| Formula | Space group | System | Theory | Remark | Magnetic moment [μB per atom] |
|---|---|---|---|---|---|
| Fe3Co4 | - | (001)-cut slab, approx. thickness: 10 Å, orientation: {100} (parent cubic basis), substitution: Pd for outermost Co | LDA | - | 1.77 |
| FeAuSb4(010) surface | P2_1/c, #14 | slab thickness = 6.4 Å | r2SCAN | - | 0.20 |
| MnSO4 | Cmcm, #63 | - | PBEsol | - | 0.83 |
| Ti3VTe8 | R-3m, #166 | - | rVV10 | - | 0.11 |
| VTe2 | R3m, #160 | atomically thin sheet, 4-layer stack | r²SCAN+D3(BJ) | - | 0.33 |
| HoSI | Pmmn, #59 | - | HSE06+D3(BJ) | - | 1.33 |
| Co8Ga(001) surface | I4/mmm, #139 | slab thickness = 7.0 Å | r2SCAN | - | 1.60 |
| Fe3Pt4Ni2(001) surface | C2/m, #12 | slab thickness = 7.6 Å | r²SCAN+rVV10 | - | 1.49 |
| corundum-type V2O3 | R-3c | - | AM05 | - | 0.49 |
| Y4Co4InGa | C2, #5 | - | LDA | - | 0.05 |
| TiVCrMn(110) surface | P4mm, #99 | slab thickness = 6.1 Å | r2SCAN | doubtful: the cells may be in different spin or electronic states, so their differences needn't come from the stated change | 0.66 |
| Ni5O8(100) surface | C2/m, #12 | slab thickness = 9.0 Å | r²SCAN+rVV10 | not the ground state | 0.31 |